crystal  symmetry  method  real part of the dielectric constant at a wavelength of 633 nm  imaginary permittivity ε″ at 633 nm
La-Zn-Sn-Bi compound La2ZnSnBi3  P-4m2  r2SCAN+rVV10  7.9  13
La4Ca2As3N2  I4/mmm  r2SCAN+rVV10  9.9  5.3
Hg3Tl4S2 (mercury thallium sulfide)  C2/m  r2SCAN+rVV10  15  16
V4WMo5  P4/mmm  r2SCAN  -1.7  27
Fe-Rh-Pt compound Fe5Rh2Pt  I4/mmm  r2SCAN  -0.98  21
Ca-Ac-Rh-Zn compound CaAcRhZn  Amm2  r2SCAN  -2.9  17
Sr2Au7Sb (strontium gold antimonide)  P-4m2  r2SCAN  -7.6  15
YPt3P (yttrium platinum phosphide)  I4mm  r2SCAN  -5.1  17
Sb3Te2S2  C2/m  r2SCAN+rVV10  1.5  21
Sc-Mg-Au compound Sc2MgAu6  C2/m  r2SCAN  1.2  16
Ca-Pd-Sn compound Ca2PdSn3  Cm  r2SCAN  1.3  23
ordered Hf0.75Ti0.25C  Cmmm  r2SCAN  4.1  15
Ca-Rh-Sn compound CaRhSn5  P4/mmm  r2SCAN  -8.2  26
La-Y-Ga-Al compound LaYGaAl  F-43m  r2SCAN  -5.8  28
CaRu2B2 (calcium ruthenium boride)  C2/c  r2SCAN  5.4  15
Ca-Ru-Ga compound Ca2RuGa  R3m  r2SCAN+rVV10  -7.3  18
La2PdSi  P21/m  r2SCAN  1.5  18
Ca2InBi5  Cmmm  r2SCAN+rVV10  -22  16
La2IrZn3Ge4 (lanthanum iridium zinc germanide)  P-4m2  r2SCAN  -3.9  23
MnNdGeH  P4/nmm  r2SCAN  9.4  18
Y-Ir-Zn compound Y5IrZn4  P4/mmm  r2SCAN  -1.1  15
Mg9In2Al  P4/mmm  r2SCAN  -27  17
Rh-Ir-Al compound RhIr2Al8  Immm  r2SCAN  2.6  15
BaMg4Ag2  R-3m  r2SCAN  -16  21
Ba-Pd-Al compound BaPd2Al  R-3m  r2SCAN  -4.1  8.2
La-Sn compound LaSn5  Immm  r2SCAN  -16  26
Sr3In2Ge (strontium indium germanide)  Cmcm  r2SCAN  4.8  18
Y-Mg-Ag-Al compound YMgAg4Al2  R-3m  r2SCAN  -9.3  10
Sc7Sb (scandium antimonide)  Fm-3m  r2SCAN  -3.5  17
Hf-Ti-Mo-Cu compound HfTiMoCu  F-43m  r2SCAN  -3.4  24
BaNi4As2 (barium nickel arsenide)  R-3m  r2SCAN  -4.0  12
Mg-Ni-In compound Mg2Ni2In  C2/c  r2SCAN  -6.0  20